Calculated properties

Ce-doped tetragonal Hf0.5Zr0.5O2 (P42/nmc) with 6.25% of the cation sites substituted, in-plane lattice fixed to the polar phase's (111) plane at +1% biaxial strain, most stable orientation of this phase, one Hf15Zr15Ce2O64 special quasirandom structure
functional: r²SCAN
remark: the same calculation in r2SCAN+rVV10 missed its lab check; the tetragonal cell has distorted in this method
ΔE relative to the polar Pca2_1 film: 38.7 meV per formula unit

antipolar orthorhombic (Pbca) ZrO2 with Ti on 6.25% of the cation sites, clamped to the polar phase's (111) plane at -3% biaxial strain, in its own lowest orientation, one quasi-random Zr30Ti2O64 cell
functional: r²SCAN
remark: not checked against measurements
ΔE relative to the polar Pca2_1 film: -21.5 meV per formula unit

polar o-ZrO2 with 3.12% of the cations replaced by Mg and 1.56% of the O sites left vacant as compensation, in-plane lattice fixed to the polar phase's (001) plane at +1% biaxial strain, most stable orientation of this phase, one Zr31MgO63 special quasirandom structure
functional: r²SCAN+rVV10
remark: not checked against measurements
ΔE relative to the polar Pca2_1 film: -5.3 meV per formula unit

P42/nmc-phase ZrO2 whose cation sites are 3.12% Ca and whose O sites are 1.56% vacant, the vacancies compensating the dopant, in-plane lattice fixed to the polar phase's (111) plane at -3% biaxial strain, most stable orientation of this phase, one Zr31CaO63 special quasirandom structure
functional: LDA
remark: the same calculation in r2SCAN+rVV10 missed its lab check; the tetragonal cell is distorted, and is tetragonal only on average
ΔE relative to the polar Pca2_1 film: -46.2 meV per formula unit

monoclinic (P21/c) Hf0.5Zr0.5O2 with Ga on 6.25% of the cation sites and compensating vacancies on 1.56% of the O sites, clamped to the polar phase's (001) plane at -2% biaxial strain, in its own lowest orientation, one quasi-random Hf15Zr15Ga2O63 cell
functional: r²SCAN+rVV10
remark: not checked against measurements
ΔE relative to the polar Pca2_1 film: -26.8 meV per formula unit

P42/nmc-phase HfO2 whose cation sites are 3.12% Sr and whose O sites are 1.56% vacant, the vacancies compensating the dopant, in-plane lattice fixed to the polar phase's (001) plane at -2% biaxial strain, most stable orientation of this phase, one Hf31SrO63 special quasirandom structure
functional: r²SCAN
remark: the same calculation in r2SCAN+rVV10 missed its lab check; the tetragonal cell is distorted, and is tetragonal only on average
ΔE relative to the polar Pca2_1 film: 48.6 meV per formula unit

Ca-doped monoclinic HfO2 (P21/c) with Ca on 3.12% of cation sites and charge-compensating vacancies on 1.56% of O sites, in-plane lattice fixed to the polar phase's (001) plane at -3% biaxial strain, most stable orientation of this phase, one Hf31CaO63 special quasirandom structure
functional: r²SCAN+rVV10
remark: not checked against measurements
ΔE relative to the polar Pca2_1 film: -27.4 meV per formula unit

Al-doped antipolar orthorhombic Pbca ZrO2 with 6.25% Al on the cation sites and 1.56% charge-compensating O vacancies on the O sites, in-plane lattice fixed to the polar phase's (001) plane at -1% biaxial strain, most stable orientation of this phase, one Zr30Al2O63 special quasirandom structure
functional: r²SCAN
remark: not checked against measurements
ΔE relative to the polar Pca2_1 film: 5.6 meV per formula unit

Ce-alloyed polar Pca2₁ ZrO2 with Ce on 6.25% of cation sites, in-plane lattice fixed to the polar phase's (001) plane at -1% biaxial strain, most stable orientation of this phase, one Zr30Ce2O64 special quasirandom structure
functional: HSE06 on r²SCAN+rVV10 geometries
remark: not checked against measurements
ΔE relative to the polar Pca2_1 film: 0.0 meV per formula unit

Mg-doped monoclinic HfO2 (P21/c) with Mg on 3.12% of cation sites and charge-compensating vacancies on 1.56% of O sites, in-plane lattice fixed to the polar phase's (111) plane at +2% biaxial strain, most stable orientation of this phase, one Hf31MgO63 special quasirandom structure
functional: GGA-PBEsol
remark: not checked against measurements
ΔE relative to the polar Pca2_1 film: -20.0 meV per formula unit

tetragonal ZrO2 (P42/nmc), film constrained in plane to the (001) net of the polar phase, biaxially strained by -1%, in its own energetically favored orientation
functional: GGA-PBEsol
remark: the same calculation in r2SCAN+rVV10 missed its lab check
ΔE relative to the polar Pca2_1 film: 25.1 meV per formula unit

antipolar orthorhombic (Pbca) HfO2 with Ti on 6.25% of the cation sites, clamped to the polar phase's (111) plane at -1% biaxial strain, in its own lowest orientation, one quasi-random Hf30Ti2O64 cell
functional: r²SCAN
remark: not checked against measurements
ΔE relative to the polar Pca2_1 film: -17.9 meV per formula unit

non-ferroelectric orthorhombic Hf0.5Zr0.5O2 with Pbcn symmetry, in-plane lattice fixed to the polar phase's (111) plane at +3% biaxial strain, most stable orientation of this phase, one Hf16Zr16O64 special quasirandom structure
functional: GGA-PBEsol
remark: not checked against measurements
ΔE relative to the polar Pca2_1 film: 44.2 meV per formula unit

HfO2 (Pca2₁), film constrained in plane to the (111) net of the polar phase, biaxially strained by -1%, in its own energetically favored orientation
functional: r²SCAN+rVV10
remark: not checked against measurements
ΔE relative to the polar Pca2_1 film: 0.0 meV per formula unit

P42/nmc-phase ZrO2 whose cation sites are 6.25% Gd and whose O sites are 1.56% vacant, the vacancies compensating the dopant, in-plane lattice fixed to the polar phase's (001) plane at +1% biaxial strain, most stable orientation of this phase, one Zr30Gd2O63 special quasirandom structure
functional: r²SCAN+rVV10
remark: this method missed its lab check
ΔE relative to the polar Pca2_1 film: 13.9 meV per formula unit

polar orthorhombic (Pca21) Hf0.5Zr0.5O2 with Al on 6.25% of the cation sites and compensating vacancies on 1.56% of the O sites, clamped to the polar phase's (001) plane at 0% biaxial strain, in its own lowest orientation, one quasi-random Hf15Zr15Al2O63 cell
functional: HSE06 on r²SCAN+rVV10 geometries
remark: not checked against measurements
ΔE relative to the polar Pca2_1 film: 0.0 meV per formula unit

germanium-doped ZrO2, monoclinic P21/c polymorph, 6.25% cation-site doping, in-plane lattice fixed to the polar phase's (111) plane at 0% biaxial strain, most stable orientation of this phase, one Zr30Ge2O64 special quasirandom structure
functional: r²SCAN+rVV10
remark: not checked against measurements; the monoclinic phase is strongly distorted
ΔE relative to the polar Pca2_1 film: 19.8 meV per formula unit

polar o-ZrO2 with 3.12% of the cations replaced by Ba and 1.56% of the O sites left vacant as compensation, in-plane lattice fixed to the polar phase's (111) plane at -3% biaxial strain, most stable orientation of this phase, one Zr31BaO63 special quasirandom structure
functional: HSE06 on r²SCAN+rVV10 geometries
remark: not checked against measurements
ΔE relative to the polar Pca2_1 film: 0.0 meV per formula unit

tetragonal (P42/nmc) ZrO2 with Sc on 6.25% of the cation sites and compensating vacancies on 1.56% of the O sites, clamped to the polar phase's (111) plane at -1% biaxial strain, in its own lowest orientation, one quasi-random Zr30Sc2O63 cell
functional: HSE06 on r²SCAN+rVV10 geometries
remark: the same calculation in r2SCAN+rVV10 missed its lab check
ΔE relative to the polar Pca2_1 film: 11.2 meV per formula unit

germanium-doped Hf0.5Zr0.5O2, antipolar orthorhombic phase (Pbca), dopant concentration 6.25% of cation sites, in-plane lattice fixed to the polar phase's (111) plane at -1% biaxial strain, most stable orientation of this phase, one Hf15Zr15Ge2O64 special quasirandom structure
functional: r²SCAN
remark: not checked against measurements
ΔE relative to the polar Pca2_1 film: 9.4 meV per formula unit

polar o-Hf0.5Zr0.5O2 with 6.25% of the cations replaced by Sc and 1.56% of the O sites left vacant as compensation, in-plane lattice fixed to the polar phase's (001) plane at +3% biaxial strain, most stable orientation of this phase, one Hf15Zr15Sc2O63 special quasirandom structure
functional: r²SCAN
remark: not checked against measurements
ΔE relative to the polar Pca2_1 film: -24.6 meV per formula unit

Ce-doped tetragonal HfO2 (P42/nmc) with 6.25% of the cation sites substituted, in-plane lattice fixed to the polar phase's (111) plane at -3% biaxial strain, most stable orientation of this phase, one Hf30Ce2O64 special quasirandom structure
functional: GGA-PBEsol
remark: the same calculation in r2SCAN+rVV10 missed its lab check; the tetragonal cell is distorted, and is tetragonal only on average
ΔE relative to the polar Pca2_1 film: -37.9 meV per formula unit

tetragonal (P42/nmc) Hf0.5Zr0.5O2 with Ca on 3.12% of the cation sites and compensating vacancies on 1.56% of the O sites, clamped to the polar phase's (111) plane at -1% biaxial strain, in its own lowest orientation, one quasi-random Zr16Hf15CaO63 cell
functional: r²SCAN
remark: the same calculation in r2SCAN+rVV10 missed its lab check; the tetragonal cell is distorted, and is tetragonal only on average
ΔE relative to the polar Pca2_1 film: 30.9 meV per formula unit

antipolar orthorhombic (Pbca) ZrO2 with Y on 6.25% of the cation sites and Nb on 6.25% of the cation sites, clamped to the polar phase's (001) plane at -2% biaxial strain, in its own lowest orientation, one quasi-random Zr28Y2Nb2O64 cell
functional: r²SCAN+rVV10
remark: not checked against measurements
ΔE relative to the polar Pca2_1 film: -41.3 meV per formula unit

polar orthorhombic (Pca21) Hf0.5Zr0.5O2 with Y on 6.25% of the cation sites and compensating vacancies on 1.56% of the O sites, clamped to the polar phase's (001) plane at +1% biaxial strain, in its own lowest orientation, one quasi-random Hf15Zr15Y2O63 cell
functional: LDA
remark: not checked against measurements
ΔE relative to the polar Pca2_1 film: -5.1 meV per formula unit

polar orthorhombic (Pca21) Hf0.5Zr0.5O2 with Ti on 6.25% of the cation sites, clamped to the polar phase's (111) plane at +2% biaxial strain, in its own lowest orientation, one quasi-random Hf15Zr15Ti2O64 cell
functional: LDA
remark: not checked against measurements
ΔE relative to the polar Pca2_1 film: 0.0 meV per formula unit

polar o-ZrO2 with 3.12% of the cations replaced by Sr and 1.56% of the O sites left vacant as compensation, in-plane lattice fixed to the polar phase's (111) plane at +3% biaxial strain, most stable orientation of this phase, one Zr31SrO63 special quasirandom structure
functional: r²SCAN+rVV10
remark: not checked against measurements
ΔE relative to the polar Pca2_1 film: 0.0 meV per formula unit

polar orthorhombic (Pca21) Hf0.5Zr0.5O2 with Si on 6.25% of the cation sites, clamped to the polar phase's (111) plane at -2% biaxial strain, in its own lowest orientation, one quasi-random Hf15Zr15Si2O64 cell
functional: HSE06 on r²SCAN+rVV10 geometries
remark: not checked against measurements
ΔE relative to the polar Pca2_1 film: 0.0 meV per formula unit

P42/nmc-phase HfO2 whose cation sites are 6.25% Al and whose O sites are 1.56% vacant, the vacancies compensating the dopant, in-plane lattice fixed to the polar phase's (001) plane at -2% biaxial strain, most stable orientation of this phase, one Hf30Al2O63 special quasirandom structure
functional: HSE06 on r²SCAN+rVV10 geometries
remark: the same calculation in r2SCAN+rVV10 missed its lab check; the tetragonal cell is distorted, and is tetragonal only on average
ΔE relative to the polar Pca2_1 film: 5.1 meV per formula unit

monoclinic (P21/c) Hf0.5Zr0.5O2 with Mg on 3.12% of the cation sites and compensating vacancies on 1.56% of the O sites, clamped to the polar phase's (111) plane at -2% biaxial strain, in its own lowest orientation, one quasi-random Zr16Hf15MgO63 cell
functional: r²SCAN
remark: not checked against measurements; the monoclinic phase is strongly distorted
ΔE relative to the polar Pca2_1 film: -4.1 meV per formula unit

polar orthorhombic (Pca21) ZrO2 with Y on 6.25% of the cation sites and Ta on 6.25% of the cation sites, clamped to the polar phase's (001) plane at +2% biaxial strain, in its own lowest orientation, one quasi-random Zr28Y2Ta2O64 cell
functional: r²SCAN+rVV10
remark: not checked against measurements
ΔE relative to the polar Pca2_1 film: -10.9 meV per formula unit

tetragonal (P42/nmc) Hf0.5Zr0.5O2 with Gd on 6.25% of the cation sites and compensating vacancies on 1.56% of the O sites, clamped to the polar phase's (001) plane at 0% biaxial strain, in its own lowest orientation, one quasi-random Hf15Zr15Gd2O63 cell
functional: r²SCAN+rVV10
remark: this method missed its lab check
ΔE relative to the polar Pca2_1 film: 27.6 meV per formula unit